Calculated properties

## Ni₆ZrSc₅ in Cmmm
r²SCAN results
C44: 49.3 GPa
C55: 47.9 GPa
C66: 48.8 GPa

## Fr2NaScF6 in Fm-3m
r²SCAN results
Eg (r2SCAN, no SOC): 7.48 eV